First-principles data

## aqueous-phase [In(HCO3)(OH)(H2O)4]+, octahedral, singlet, ligand bound by 1 O, protonated at O; ligand, in any protonation state: carbonate
B3LYP-D4/C-PCM with no outer waters results
bond length from In to the ligand's O: 2.159 Å
bond length from In to hydroxide: 2.049 Å
shortest bond length from In to water: 2.241 Å
longest bond length from In to water: 2.272 Å